Relaxed structures from a DFT study of H2 adsorbed on Mo(321) precovered with 2.4 acac per nm²

They can include metastable forms and reference structures, such as a clean host or a free molecule. Learned potentials proposed many of the starting structures, and made any amorphous part.

A slab (C20H30Mo99O8), relaxed in rev-vdW-DF2 with the first 45 atoms held:
157
Lattice="13.6343 0 0 -5.9991 12.2436 0 0 0 27.5" pbc="T T F"
Mo 0 0 6
Mo 2.363 1.36 6
Mo 4.727 2.721 6
Mo 7.09 4.081 6
Mo 9.453 5.442 6
Mo -1.818 6.802 6
Mo 0.545 8.162 6
Mo 2.909 9.523 6
Mo 5.272 10.883 6
Mo 9.271 0.291 6.841
Mo 11.635 1.652 6.841
Mo 0.364 3.012 6.841
Mo 2.727 4.373 6.841
Mo 5.09 5.733 6.841
Mo 7.453 7.093 6.841
Mo -3.818 8.454 6.841
Mo -1.454 9.814 6.841
Mo 0.909 11.175 6.841
Mo 4.908 0.583 7.683
Mo 7.272 1.943 7.683
Mo 9.635 3.304 7.683
Mo -1.636 4.664 7.683
Mo 0.727 6.025 7.683
Mo 3.09 7.385 7.683
Mo 5.454 8.745 7.683
Mo 7.817 10.106 7.683
Mo -3.454 11.466 7.683
Mo 0.545 0.875 8.525
Mo 2.909 2.235 8.525
Mo 5.272 3.595 8.525
Mo 7.635 4.956 8.525
Mo 9.998 6.316 8.525
Mo -1.272 7.677 8.525
Mo 1.091 9.037 8.525
Mo 3.454 10.397 8.525
Mo 5.817 11.758 8.525
Mo 9.817 1.166 9.366
Mo 12.18 2.526 9.366
Mo 0.909 3.887 9.366
Mo 3.272 5.247 9.366
Mo 5.636 6.608 9.366
Mo 7.999 7.968 9.366
Mo -3.272 9.328 9.366
Mo -0.909 10.689 9.366
Mo 1.454 12.049 9.366
Mo 3.078 0.122 10.224
Mo 5.45 1.475 10.221
Mo 7.823 2.829 10.221
Mo 10.174 4.189 10.219
Mo -1.098 5.562 10.223
Mo 1.268 6.916 10.224
Mo 3.628 8.279 10.221
Mo 5.999 9.625 10.221
Mo -5.282 11.003 10.212
Mo 12.378 0.397 11.026
Mo 3.464 3.146 11.044
Mo 8.211 5.847 11.043
Mo -3.08 7.196 11.025
Mo 4.022 11.299 11.043
Mo 1.099 1.785 11.075
Mo 5.837 4.503 11.075
Mo -0.717 8.587 11.08
Mo 1.657 9.95 11.076
Mo 7.994 0.681 11.89
Mo 10.368 2.049 11.91
Mo -0.925 3.409 11.881
Mo 1.444 4.78 11.887
Mo 3.805 6.165 11.913
Mo 6.187 7.478 11.855
Mo 8.544 8.847 11.909
Mo -2.75 10.205 11.872
Mo -0.396 11.583 11.863
Mo 3.658 0.957 12.749
Mo 6.022 2.299 12.739
Mo 6.544 10.466 12.745
Mo 8.378 3.699 12.786
Mo 10.772 5.05 12.764
Mo -0.521 6.408 12.782
Mo 1.818 7.77 12.77
Mo 4.218 9.15 12.776
Mo -4.697 11.868 12.789
Mo 12.901 1.247 13.527
Mo 1.619 2.659 13.466
Mo 3.957 3.989 13.515
Mo 6.317 5.362 13.462
Mo -2.556 8.054 13.53
Mo -0.203 9.469 13.461
Mo 2.101 10.821 13.454
Mo 8.714 6.756 13.568
Mo 4.521 12.218 13.565
Mo 10.867 2.998 14.303
Mo 4.427 7.039 14.272
Mo 6.712 8.316 14.337
Mo -4.604 9.834 14.278
Mo -2.164 10.995 14.342
Mo 6.138 0.22 14.38
Mo 8.541 1.609 14.359
Mo -0.305 4.195 14.361
Mo 1.954 5.676 14.378
H 3.884 3.346 15.313
H 4.686 3.689 15.258
C 11.858 0.559 15.601
C 9.99 7.425 15.607
C -0.791 1.648 15.738
C -2.662 8.513 15.744
C 10.392 0.657 15.814
O -1.286 2.971 15.84
C 8.512 7.513 15.807
O -3.17 9.827 15.847
O 7.081 1.331 15.888
O 9.88 1.977 15.93
O 3.133 6.586 15.904
O 7.951 8.824 15.91
H 6.266 11.836 15.918
O 0.717 5.233 15.991
H 10.389 6.465 15.953
O -1.154 12.029 15.965
H -1.006 7.304 16.41
H 0.792 0.385 16.453
H 1.192 2.12 16.486
H -0.707 9.05 16.507
C -1.472 8.269 16.647
C 0.385 1.386 16.651
H 4.225 10.943 16.688
H 8.418 5.591 16.767
H 6.888 6.499 16.828
H 7.465 3.711 16.91
C 7.984 6.593 16.888
H 2.747 11.917 16.852
C 3.846 11.959 16.871
C 6.693 1.756 17.075
C 4.713 0.239 17.195
C 2.895 6.818 17.179
C 0.752 5.518 17.278
H 3.995 8.636 17.307
H -3.365 12.044 17.415
C 7.471 2.888 17.646
H -1.342 5.231 17.619
C 5.582 1.201 17.714
H 0.07 1.44 17.713
H -1.784 8.269 17.711
H 8.528 2.613 17.787
C 1.778 6.291 17.832
H 10.17 0.039 17.879
H 8.255 6.982 17.888
H 4.89 7.214 17.854
C 3.894 7.688 17.864
C -2.429 11.941 17.984
H -0.339 3.889 18.146
C -0.379 4.988 18.097
H -2.303 10.861 18.159
H 7.039 3.238 18.591
H 5.359 1.574 18.713
H 3.475 0.214 18.947
H 1.689 6.517 18.894
H 3.608 7.901 18.901
H -0.359 5.4 19.113

A slab (C20H30Mo99O8), relaxed in rev-vdW-DF2 with the first 45 atoms held:
157
Lattice="13.6343 0 0 -5.9991 12.2436 0 0 0 27.5" pbc="T T F"
Mo 0 0 6
Mo 2.363 1.36 6
Mo 4.727 2.721 6
Mo 7.09 4.081 6
Mo 9.453 5.442 6
Mo -1.818 6.802 6
Mo 0.545 8.162 6
Mo 2.909 9.523 6
Mo 5.272 10.883 6
Mo 9.271 0.291 6.841
Mo 11.635 1.652 6.841
Mo 0.364 3.012 6.841
Mo 2.727 4.373 6.841
Mo 5.09 5.733 6.841
Mo 7.453 7.093 6.841
Mo -3.818 8.454 6.841
Mo -1.454 9.814 6.841
Mo 0.909 11.175 6.841
Mo 4.908 0.583 7.683
Mo 7.272 1.943 7.683
Mo 9.635 3.304 7.683
Mo -1.636 4.664 7.683
Mo 0.727 6.025 7.683
Mo 3.09 7.385 7.683
Mo 5.454 8.745 7.683
Mo 7.817 10.106 7.683
Mo -3.454 11.466 7.683
Mo 0.545 0.875 8.525
Mo 2.909 2.235 8.525
Mo 5.272 3.595 8.525
Mo 7.635 4.956 8.525
Mo 9.998 6.316 8.525
Mo -1.272 7.677 8.525
Mo 1.091 9.037 8.525
Mo 3.454 10.397 8.525
Mo 5.817 11.758 8.525
Mo 9.817 1.166 9.366
Mo 12.18 2.526 9.366
Mo 0.909 3.887 9.366
Mo 3.272 5.247 9.366
Mo 5.636 6.608 9.366
Mo 7.999 7.968 9.366
Mo -3.272 9.328 9.366
Mo -0.909 10.689 9.366
Mo 1.454 12.049 9.366
Mo 3.078 0.122 10.224
Mo 5.45 1.475 10.221
Mo 7.823 2.829 10.221
Mo 10.174 4.189 10.219
Mo -1.098 5.562 10.223
Mo 1.269 6.917 10.224
Mo 3.628 8.279 10.221
Mo 5.999 9.625 10.221
Mo -5.283 11.003 10.212
Mo 12.378 0.397 11.026
Mo 3.464 3.146 11.044
Mo 8.211 5.847 11.043
Mo -3.081 7.196 11.025
Mo 4.022 11.299 11.043
Mo 1.099 1.785 11.075
Mo 5.837 4.503 11.075
Mo -0.717 8.587 11.08
Mo 1.657 9.95 11.076
Mo 7.994 0.681 11.89
Mo 10.368 2.049 11.91
Mo -0.925 3.409 11.881
Mo 1.444 4.78 11.886
Mo 3.804 6.165 11.913
Mo 6.187 7.478 11.855
Mo 8.544 8.847 11.91
Mo -2.75 10.205 11.872
Mo -0.396 11.584 11.863
Mo 3.658 0.957 12.749
Mo 6.021 2.299 12.739
Mo 6.544 10.466 12.745
Mo 8.377 3.699 12.786
Mo 10.772 5.05 12.764
Mo -0.521 6.408 12.782
Mo 1.818 7.77 12.77
Mo 4.217 9.15 12.776
Mo -4.697 11.868 12.789
Mo 12.901 1.247 13.527
Mo 1.619 2.659 13.466
Mo 3.957 3.989 13.515
Mo 6.317 5.363 13.462
Mo -2.556 8.054 13.53
Mo -0.203 9.469 13.461
Mo 2.101 10.821 13.454
Mo 8.713 6.756 13.568
Mo 4.521 12.218 13.565
Mo 10.867 2.998 14.303
Mo 4.427 7.04 14.272
Mo 6.712 8.316 14.338
Mo -4.604 9.834 14.278
Mo -2.164 10.996 14.342
Mo 6.138 0.22 14.38
Mo 8.541 1.61 14.359
Mo -0.305 4.195 14.361
Mo 1.954 5.676 14.378
H 3.886 3.348 15.313
H 4.689 3.688 15.256
C 11.857 0.56 15.601
C 9.99 7.426 15.607
C -0.792 1.649 15.738
C -2.662 8.513 15.743
C 10.392 0.659 15.814
O -1.286 2.971 15.84
C 8.512 7.514 15.807
O -3.17 9.828 15.847
O 7.081 1.333 15.887
O 9.879 1.979 15.93
O 3.132 6.587 15.904
O 7.951 8.825 15.91
H 6.265 11.837 15.919
O 0.717 5.233 15.991
H 10.389 6.466 15.953
O -1.154 12.03 15.965
H -1.006 7.305 16.409
H 0.792 0.385 16.453
H 1.192 2.121 16.486
H -0.707 9.051 16.507
C -1.472 8.269 16.646
C 0.385 1.386 16.651
H 4.224 10.945 16.689
H 8.417 5.592 16.767
H 6.888 6.502 16.831
H 7.464 3.714 16.901
C 7.985 6.594 16.889
H 2.747 11.919 16.853
C 3.845 11.961 16.872
C 6.69 1.76 17.072
C 4.712 0.242 17.194
C 2.892 6.821 17.179
C 0.751 5.519 17.277
H 3.987 8.643 17.303
H -3.366 12.046 17.414
C 7.467 2.895 17.641
H -1.343 5.224 17.614
C 5.58 1.206 17.711
H 0.07 1.44 17.713
H -1.783 8.268 17.711
H 8.523 2.62 17.787
C 1.775 6.295 17.831
H 10.17 0.042 17.879
H 8.258 6.983 17.889
H 4.886 7.225 17.852
C 3.889 7.695 17.862
C -2.43 11.944 17.984
C -0.38 4.989 18.096
H -0.335 3.89 18.153
H -2.302 10.865 18.161
H 7.032 3.25 18.583
H 5.355 1.581 18.709
H 3.474 0.219 18.946
H 1.685 6.523 18.893
H 3.602 7.91 18.899
H -0.365 5.407 19.11

A slab (C20H30Mo99O8), relaxed in rev-vdW-DF2 with the first 45 atoms held:
157
Lattice="13.6343 0 0 -5.9991 12.2436 0 0 0 27.5" pbc="T T F"
Mo 0 0 6
Mo 2.363 1.36 6
Mo 4.727 2.721 6
Mo 7.09 4.081 6
Mo 9.453 5.442 6
Mo -1.818 6.802 6
Mo 0.545 8.162 6
Mo 2.909 9.523 6
Mo 5.272 10.883 6
Mo 9.271 0.291 6.841
Mo 11.635 1.652 6.841
Mo 0.364 3.012 6.841
Mo 2.727 4.373 6.841
Mo 5.09 5.733 6.841
Mo 7.453 7.093 6.841
Mo -3.818 8.454 6.841
Mo -1.454 9.814 6.841
Mo 0.909 11.175 6.841
Mo 4.908 0.583 7.683
Mo 7.272 1.943 7.683
Mo 9.635 3.304 7.683
Mo -1.636 4.664 7.683
Mo 0.727 6.025 7.683
Mo 3.09 7.385 7.683
Mo 5.454 8.745 7.683
Mo 7.817 10.106 7.683
Mo -3.454 11.466 7.683
Mo 0.545 0.875 8.525
Mo 2.909 2.235 8.525
Mo 5.272 3.595 8.525
Mo 7.635 4.956 8.525
Mo 9.998 6.316 8.525
Mo -1.272 7.677 8.525
Mo 1.091 9.037 8.525
Mo 3.454 10.397 8.525
Mo 5.817 11.758 8.525
Mo 9.817 1.166 9.366
Mo 12.18 2.526 9.366
Mo 0.909 3.887 9.366
Mo 3.272 5.247 9.366
Mo 5.636 6.608 9.366
Mo 7.999 7.968 9.366
Mo -3.272 9.328 9.366
Mo -0.909 10.689 9.366
Mo 1.454 12.049 9.366
Mo 3.079 0.123 10.221
Mo 5.452 1.476 10.223
Mo 7.824 2.828 10.222
Mo 10.175 4.188 10.22
Mo -1.1 5.563 10.223
Mo 1.268 6.918 10.225
Mo 3.629 8.282 10.223
Mo 5.999 9.624 10.219
Mo -5.282 11.003 10.212
Mo 12.378 0.394 11.025
Mo 8.214 5.848 11.041
Mo -3.079 7.199 11.026
Mo 4.02 11.298 11.044
Mo 1.102 1.785 11.072
Mo 3.471 3.153 11.07
Mo 5.846 4.502 11.067
Mo -0.718 8.587 11.081
Mo 1.657 9.95 11.077
Mo 7.991 0.684 11.896
Mo 10.366 2.047 11.912
Mo -0.924 3.406 11.88
Mo 1.434 4.782 11.878
Mo 3.803 6.157 11.913
Mo 6.185 7.478 11.851
Mo 8.543 8.849 11.907
Mo -2.749 10.21 11.875
Mo -0.398 11.587 11.868
Mo 6.544 10.469 12.742
Mo 3.667 0.961 12.77
Mo 6.018 2.312 12.76
Mo 8.379 3.696 12.786
Mo 10.77 5.048 12.763
Mo -0.524 6.407 12.786
Mo 1.816 7.763 12.767
Mo 4.216 9.15 12.775
Mo -4.694 11.869 12.791
Mo 12.904 1.245 13.522
Mo 1.636 2.663 13.459
Mo 3.946 3.984 13.456
Mo 6.299 5.35 13.454
Mo -2.559 8.054 13.529
Mo -0.203 9.469 13.459
Mo 2.102 10.817 13.454
Mo 8.71 6.756 13.564
Mo 4.524 12.216 13.57
Mo 10.872 3 14.301
Mo 4.434 7.026 14.27
Mo 6.712 8.312 14.333
Mo -4.61 9.828 14.279
Mo 6.141 0.215 14.389
Mo 8.542 1.609 14.361
Mo -0.295 4.191 14.356
Mo 1.973 5.652 14.377
Mo -2.163 10.986 14.351
C 11.873 0.564 15.594
C 9.98 7.416 15.594
C -0.777 1.655 15.73
C -2.674 8.504 15.743
C 10.409 0.663 15.817
O -1.278 2.975 15.837
C 8.502 7.503 15.803
O -3.181 9.818 15.849
O 7.094 1.312 15.901
O 9.891 1.981 15.927
H 10.381 6.456 15.941
O 3.141 6.575 15.902
O 7.944 8.814 15.911
H 6.281 11.842 15.913
O 0.722 5.229 15.987
O -1.138 11.999 15.978
H 0.809 0.394 16.444
H -1.011 7.301 16.404
H 1.207 2.129 16.477
H -0.739 9.049 16.537
C 0.401 1.394 16.642
C -1.493 8.255 16.653
H 4.231 10.953 16.702
H 8.417 5.579 16.759
H 6.885 6.483 16.83
H 1.516 9.725 16.84
H 7.396 3.711 16.937
C 7.981 6.58 16.885
H 2.775 11.953 16.891
C 3.873 11.976 16.887
C 6.707 1.728 17.089
C 4.735 0.201 17.21
C 2.919 6.778 17.184
C 0.761 5.505 17.275
H 4.11 8.54 17.327
H -3.345 12.022 17.443
H -1.337 5.237 17.611
H 1.48 9.733 17.594
C 5.603 1.164 17.73
H 0.086 1.448 17.704
H 8.538 2.637 17.746
C 7.467 2.874 17.655
H -1.815 8.231 17.715
C 1.799 6.256 17.835
H 10.224 0.057 17.886
H 8.256 6.967 17.885
H 4.916 7.073 17.895
C 3.947 7.601 17.884
C -2.404 11.9 18.002
H -0.346 3.886 18.142
C -0.376 4.986 18.092
H -2.286 10.817 18.158
H 7.061 3.191 18.623
H 5.381 1.531 18.732
H 1.719 6.468 18.901
H 3.654 7.832 18.915
H 3.514 0.159 18.973
H -0.356 5.398 19.108

A slab (C20H30Mo99O8), relaxed in rev-vdW-DF2 with the first 45 atoms held:
157
Lattice="13.6343 0 0 -5.9991 12.2436 0 0 0 27.5" pbc="T T F"
Mo 0 0 6
Mo 2.363 1.36 6
Mo 4.727 2.721 6
Mo 7.09 4.081 6
Mo 9.453 5.442 6
Mo -1.818 6.802 6
Mo 0.545 8.162 6
Mo 2.909 9.523 6
Mo 5.272 10.883 6
Mo 9.271 0.291 6.841
Mo 11.635 1.652 6.841
Mo 0.364 3.012 6.841
Mo 2.727 4.373 6.841
Mo 5.09 5.733 6.841
Mo 7.453 7.093 6.841
Mo -3.818 8.454 6.841
Mo -1.454 9.814 6.841
Mo 0.909 11.175 6.841
Mo 4.908 0.583 7.683
Mo 7.272 1.943 7.683
Mo 9.635 3.304 7.683
Mo -1.636 4.664 7.683
Mo 0.727 6.025 7.683
Mo 3.09 7.385 7.683
Mo 5.454 8.745 7.683
Mo 7.817 10.106 7.683
Mo -3.454 11.466 7.683
Mo 0.545 0.875 8.525
Mo 2.909 2.235 8.525
Mo 5.272 3.595 8.525
Mo 7.635 4.956 8.525
Mo 9.998 6.316 8.525
Mo -1.272 7.677 8.525
Mo 1.091 9.037 8.525
Mo 3.454 10.397 8.525
Mo 5.817 11.758 8.525
Mo 9.817 1.166 9.366
Mo 12.18 2.526 9.366
Mo 0.909 3.887 9.366
Mo 3.272 5.247 9.366
Mo 5.636 6.608 9.366
Mo 7.999 7.968 9.366
Mo -3.272 9.328 9.366
Mo -0.909 10.689 9.366
Mo 1.454 12.049 9.366
Mo 3.081 0.12 10.212
Mo 5.442 1.483 10.221
Mo 7.816 2.836 10.222
Mo 10.188 4.189 10.221
Mo -1.096 5.548 10.22
Mo 1.263 6.923 10.224
Mo 3.631 8.278 10.225
Mo 5.993 9.642 10.223
Mo -5.271 10.985 10.219
Mo 12.383 0.414 11.042
Mo 1.107 1.754 11.025
Mo -3.056 7.209 11.041
Mo -0.716 8.558 11.027
Mo 3.464 3.145 11.072
Mo 5.834 4.514 11.069
Mo 8.21 5.863 11.068
Mo 1.645 9.947 11.081
Mo 4.021 11.311 11.077
Mo 7.965 0.704 11.867
Mo 10.355 2.045 11.897
Mo -0.904 3.407 11.912
Mo 1.438 4.766 11.882
Mo 3.796 6.142 11.879
Mo 6.167 7.517 11.913
Mo 8.551 8.838 11.851
Mo -2.726 10.209 11.908
Mo -0.385 11.571 11.874
Mo -4.726 11.829 12.743
Mo 3.668 0.985 12.791
Mo 6.03 2.322 12.768
Mo 8.379 3.674 12.757
Mo 10.743 5.056 12.787
Mo -0.501 6.407 12.766
Mo 1.839 7.766 12.787
Mo 4.179 9.123 12.765
Mo 6.581 10.509 12.774
Mo 1.632 2.603 13.524
Mo 3.999 4.022 13.459
Mo 6.309 5.345 13.456
Mo 8.663 6.712 13.454
Mo -0.194 9.415 13.529
Mo 2.162 10.829 13.459
Mo 4.466 12.175 13.454
Mo 12.887 1.331 13.566
Mo -2.559 8.117 13.567
Mo 6.199 0.105 14.348
Mo -0.402 4.354 14.305
Mo 6.798 8.39 14.267
Mo -4.554 9.671 14.334
Mo -2.244 11.189 14.28
Mo 8.501 1.576 14.385
Mo 10.898 2.978 14.355
Mo 2.065 5.546 14.36
Mo 4.338 7.007 14.375
C 0.604 1.912 15.612
C -1.281 8.781 15.6
C 1.58 3.007 15.736
C -0.3 9.87 15.743
C -0.862 1.996 15.808
O 1.079 4.329 15.843
C -2.759 8.867 15.807
O -0.81 11.182 15.849
H 1.019 0.948 15.923
O 9.45 2.679 15.895
O -1.385 3.313 15.926
H -0.88 7.821 15.945
O 5.496 7.954 15.894
O -3.32 10.178 15.911
O 7.217 1.125 15.974
O 3.088 6.59 15.987
H 3.182 1.755 16.433
H 1.355 8.66 16.407
H 3.572 3.492 16.457
H 1.653 10.405 16.517
C 2.771 2.754 16.635
C 0.887 9.623 16.649
H 12.606 0.029 16.656
H 11.118 0.989 16.808
C 12.215 1.039 16.847
H -2.848 6.945 16.767
H 9.258 7.854 16.841
H 9.742 5.086 16.916
C -3.28 7.947 16.892
C 9.059 3.103 17.079
C 7.088 1.576 17.204
C 5.248 8.207 17.163
C 3.116 6.893 17.269
H 6.322 10.041 17.278
H 5.009 1.141 17.435
C 9.815 4.254 17.639
H 1.027 6.556 17.598
C 7.955 2.541 17.722
H 2.47 2.809 17.7
H 10.886 4.018 17.732
H 0.573 9.614 17.712
C 4.131 7.683 17.817
H 7.24 8.633 17.822
C 6.238 9.094 17.839
H 12.521 1.351 17.864
H -3 8.336 17.89
C 5.949 1.031 17.997
C 1.992 6.358 18.092
H 2.065 5.263 18.177
H 0.075 12.193 18.163
H -0.241 3.934 18.332
H 9.409 4.574 18.606
H 7.73 2.913 18.721
H 4.035 7.924 18.876
H 5.955 9.306 18.877
H 5.862 1.54 18.964
H -0.248 3.89 19.084
H 1.989 6.799 19.096

A slab (C20H30Mo99O8), relaxed in rev-vdW-DF2 with the first 45 atoms held:
157
Lattice="13.6343 0 0 -5.9991 12.2436 0 0 0 27.5" pbc="T T F"
Mo 0 0 6
Mo 2.363 1.36 6
Mo 4.727 2.721 6
Mo 7.09 4.081 6
Mo 9.453 5.442 6
Mo -1.818 6.802 6
Mo 0.545 8.162 6
Mo 2.909 9.523 6
Mo 5.272 10.883 6
Mo 9.271 0.291 6.841
Mo 11.635 1.652 6.841
Mo 0.364 3.012 6.841
Mo 2.727 4.373 6.841
Mo 5.09 5.733 6.841
Mo 7.453 7.093 6.841
Mo -3.818 8.454 6.841
Mo -1.454 9.814 6.841
Mo 0.909 11.175 6.841
Mo 4.908 0.583 7.683
Mo 7.272 1.943 7.683
Mo 9.635 3.304 7.683
Mo -1.636 4.664 7.683
Mo 0.727 6.025 7.683
Mo 3.09 7.385 7.683
Mo 5.454 8.745 7.683
Mo 7.817 10.106 7.683
Mo -3.454 11.466 7.683
Mo 0.545 0.875 8.525
Mo 2.909 2.235 8.525
Mo 5.272 3.595 8.525
Mo 7.635 4.956 8.525
Mo 9.998 6.316 8.525
Mo -1.272 7.677 8.525
Mo 1.091 9.037 8.525
Mo 3.454 10.397 8.525
Mo 5.817 11.758 8.525
Mo 9.817 1.166 9.366
Mo 12.18 2.526 9.366
Mo 0.909 3.887 9.366
Mo 3.272 5.247 9.366
Mo 5.636 6.608 9.366
Mo 7.999 7.968 9.366
Mo -3.272 9.328 9.366
Mo -0.909 10.689 9.366
Mo 1.454 12.049 9.366
Mo 3.078 0.123 10.222
Mo 5.452 1.476 10.222
Mo 7.824 2.828 10.222
Mo 10.175 4.188 10.22
Mo -1.101 5.562 10.224
Mo 1.268 6.917 10.225
Mo 3.629 8.281 10.223
Mo 5.999 9.624 10.219
Mo -5.282 11.003 10.213
Mo 12.377 0.394 11.025
Mo 8.214 5.848 11.041
Mo -3.08 7.198 11.027
Mo 4.021 11.297 11.043
Mo 1.1 1.785 11.072
Mo 3.471 3.153 11.07
Mo 5.846 4.502 11.067
Mo -0.718 8.587 11.081
Mo 1.657 9.95 11.077
Mo 7.991 0.683 11.895
Mo 10.366 2.047 11.911
Mo -0.926 3.405 11.881
Mo 1.433 4.781 11.879
Mo 3.803 6.156 11.914
Mo 6.187 7.477 11.852
Mo 8.544 8.849 11.908
Mo -2.749 10.211 11.874
Mo -0.398 11.586 11.868
Mo 6.545 10.468 12.743
Mo 3.667 0.961 12.768
Mo 6.018 2.312 12.758
Mo 8.379 3.696 12.786
Mo 10.769 5.047 12.764
Mo -0.524 6.405 12.786
Mo 1.816 7.762 12.765
Mo 4.217 9.148 12.776
Mo -4.696 11.869 12.791
Mo 12.903 1.242 13.524
Mo 1.633 2.661 13.459
Mo 3.946 3.983 13.455
Mo 6.3 5.351 13.454
Mo -2.558 8.055 13.529
Mo -0.204 9.468 13.46
Mo 2.103 10.816 13.454
Mo 8.712 6.757 13.568
Mo 4.522 12.215 13.567
Mo 10.867 2.996 14.303
Mo 4.434 7.026 14.27
Mo 6.717 8.31 14.335
Mo -4.608 9.828 14.279
Mo -2.162 10.989 14.348
Mo 6.139 0.215 14.387
Mo 8.541 1.611 14.36
Mo -0.297 4.186 14.357
Mo 1.973 5.647 14.376
C 11.868 0.559 15.601
C 9.989 7.422 15.6
C -0.785 1.652 15.736
C -2.663 8.511 15.743
C 10.402 0.652 15.813
O -1.285 2.973 15.838
C 8.511 7.509 15.808
O -3.174 9.824 15.849
O 7.092 1.315 15.899
O 9.885 1.97 15.93
H 10.39 6.462 15.945
O 3.133 6.584 15.899
O 7.95 8.82 15.912
H 6.28 11.838 15.917
O 0.72 5.226 15.986
O -1.144 12.009 15.976
H -1.008 7.303 16.408
H 0.802 0.394 16.457
H 1.2 2.13 16.48
H -0.711 9.049 16.515
C 0.393 1.396 16.649
C -1.476 8.266 16.648
H 4.238 10.936 16.684
H 8.419 5.587 16.769
H 6.893 6.5 16.843
H 7.384 3.723 16.919
C 7.99 6.59 16.894
H 2.76 11.91 16.853
C 3.859 11.952 16.87
C 6.7 1.74 17.082
C 4.725 0.219 17.204
C 2.89 6.82 17.172
C 0.744 5.524 17.268
H 4.014 8.624 17.3
H -3.353 12.017 17.429
C 7.458 2.89 17.642
H -1.35 5.202 17.575
C 5.594 1.181 17.723
H 0.077 1.456 17.71
H 8.53 2.656 17.731
H -1.79 8.259 17.712
C 1.768 6.3 17.823
H 10.186 0.03 17.877
H 8.271 6.979 17.891
H 4.881 7.191 17.861
C 3.893 7.681 17.861
C -2.415 11.921 17.998
C -0.393 5.003 18.084
H -0.328 3.908 18.186
H -2.283 10.842 18.178
H 7.053 3.211 18.609
H 5.368 1.556 18.721
H 1.675 6.532 18.884
H 3.602 7.904 18.895
H 3.488 0.198 18.958
H -0.405 5.458 19.083
H 1.904 3.578 20.381
H 1.438 3.47 20.959

A slab (C20H30Mo99O8), relaxed in rev-vdW-DF2 with the first 45 atoms held:
157
Lattice="13.6343 0 0 -5.9991 12.2436 0 0 0 27.5" pbc="T T F"
Mo 0 0 6
Mo 2.363 1.36 6
Mo 4.727 2.721 6
Mo 7.09 4.081 6
Mo 9.453 5.442 6
Mo -1.818 6.802 6
Mo 0.545 8.162 6
Mo 2.909 9.523 6
Mo 5.272 10.883 6
Mo 9.271 0.291 6.841
Mo 11.635 1.652 6.841
Mo 0.364 3.012 6.841
Mo 2.727 4.373 6.841
Mo 5.09 5.733 6.841
Mo 7.453 7.093 6.841
Mo -3.818 8.454 6.841
Mo -1.454 9.814 6.841
Mo 0.909 11.175 6.841
Mo 4.908 0.583 7.683
Mo 7.272 1.943 7.683
Mo 9.635 3.304 7.683
Mo -1.636 4.664 7.683
Mo 0.727 6.025 7.683
Mo 3.09 7.385 7.683
Mo 5.454 8.745 7.683
Mo 7.817 10.106 7.683
Mo -3.454 11.466 7.683
Mo 0.545 0.875 8.525
Mo 2.909 2.235 8.525
Mo 5.272 3.595 8.525
Mo 7.635 4.956 8.525
Mo 9.998 6.316 8.525
Mo -1.272 7.677 8.525
Mo 1.091 9.037 8.525
Mo 3.454 10.397 8.525
Mo 5.817 11.758 8.525
Mo 9.817 1.166 9.366
Mo 12.18 2.526 9.366
Mo 0.909 3.887 9.366
Mo 3.272 5.247 9.366
Mo 5.636 6.608 9.366
Mo 7.999 7.968 9.366
Mo -3.272 9.328 9.366
Mo -0.909 10.689 9.366
Mo 1.454 12.049 9.366
Mo 3.097 0.107 10.222
Mo 5.448 1.467 10.22
Mo 7.807 2.842 10.224
Mo 10.176 4.197 10.225
Mo -1.097 5.561 10.223
Mo 1.273 6.904 10.219
Mo 3.626 8.282 10.212
Mo 5.987 9.645 10.221
Mo -5.274 10.998 10.223
Mo 3.488 3.127 11.042
Mo 5.828 4.478 11.027
Mo -0.706 8.577 11.043
Mo 1.652 9.917 11.025
Mo 12.379 0.433 11.07
Mo 1.12 1.781 11.068
Mo 8.189 5.867 11.081
Mo -3.07 7.229 11.078
Mo 4.01 11.307 11.072
Mo 7.983 0.685 11.881
Mo 10.341 2.06 11.878
Mo -0.923 3.435 11.913
Mo 1.46 4.757 11.851
Mo 3.817 6.127 11.907
Mo 6.159 7.49 11.874
Mo 8.51 8.866 11.869
Mo -2.734 10.206 11.897
Mo -0.36 11.57 11.911
Mo 1.818 7.747 12.742
Mo 3.653 0.975 12.787
Mo 6.044 2.328 12.765
Mo 8.383 3.686 12.786
Mo 10.724 5.04 12.765
Mo -0.51 6.427 12.774
Mo 4.213 9.148 12.791
Mo 6.576 10.483 12.769
Mo -4.708 11.834 12.76
Mo 12.854 1.262 13.455
Mo 1.572 2.631 13.456
Mo 6.349 5.337 13.53
Mo 8.705 6.749 13.46
Mo -2.623 8.094 13.454
Mo 2.177 10.767 13.523
Mo 4.544 12.185 13.459
Mo 3.985 4.037 13.568
Mo -0.202 9.494 13.568
Mo 6.145 0.276 14.303
Mo -0.292 4.307 14.268
Mo 1.99 5.589 14.335
Mo 4.3 7.111 14.279
Mo 8.611 1.466 14.358
Mo 10.88 2.928 14.374
Mo 6.744 8.272 14.35
Mo -4.585 9.74 14.389
Mo -2.185 11.134 14.359
C 5.259 4.705 15.597
C 1.149 10.084 15.598
C 6.241 5.795 15.743
C 2.13 11.177 15.734
O 7.627 0.253 15.84
C 3.781 4.792 15.808
C -0.317 10.176 15.813
H 5.66 3.746 15.945
O -1.599 3.876 15.895
O 3.221 6.104 15.911
O 5.729 7.108 15.85
H 1.56 9.119 15.915
O -3.627 10.832 15.903
O -0.835 11.494 15.927
O 9.627 2.512 15.985
O 7.766 9.287 15.978
H 7.902 4.592 16.401
H 3.721 9.92 16.447
H 8.185 6.339 16.528
H 4.112 11.657 16.481
C 3.309 10.919 16.646
C 7.426 5.549 16.651
H -0.458 8.225 16.701
H 3.684 2.869 16.766
H -1.954 9.173 16.845
H 2.163 3.791 16.853
C 3.261 3.875 16.896
C -0.857 9.235 16.873
H 2.707 0.971 16.957
C -4.005 11.239 17.098
C -1.868 4.158 17.153
H -0.829 6.009 17.227
C 7.648 9.723 17.215
C 9.643 2.829 17.263
H 5.568 9.294 17.45
H 7.548 2.547 17.598
C 2.764 0.131 17.673
H 7.108 5.527 17.713
C -5.108 10.675 17.739
H 2.994 10.971 17.708
C 10.648 3.636 17.807
H 0.11 4.638 17.821
C -0.901 5.078 17.815
H -2.167 12.123 17.768
H 3.551 4.26 17.892
H -0.545 9.573 17.88
C 6.509 9.181 18.01
H 8.548 1.206 18.134
C 8.51 2.305 18.081
H 6.632 8.099 18.176
H 2.357 0.446 18.64
H -5.326 11.037 18.743
H -1.198 5.318 18.843
H 10.539 3.898 18.859
H 6.425 9.689 18.978
H 8.525 2.722 19.095
H 9.138 8.196 19.991
H 9.022 7.797 20.617
